DFT results

EAM (force field) predicts that the L12 Co3Pd(111) surface (4.1 Å film) has a surface energy of 1.8 J/m². DFT-HSE06 gives neutral C in an interstitial position in IrPd3Ni4Si8 in Cm (32-atom cell, from the pure elements) (remark: doubtful: it includes the strain energy of another functional's geometry) a defect formation energy of 2.7 eV. DFT-r2SCAN predicts that S replacing Sb (site 5 of 7) in In2Ga5Sb7 in P1 (1 in 14) has a lattice constant a of 4.424 Å, a lattice constant b of 7.621 Å, a lattice constant c of 13.20 Å, a mean distance from the doped site to its 4 nearest neighbours of 2.536 Å and a change in volume per atom of -0.939 %. DFT-HSE06 predicts that P replacing Se in Cd2ZnSeTe2 in Cm (1 in 6) (remark: doubtful: it includes the strain energy of another functional's geometry) has a substitution energy of 2.4 eV.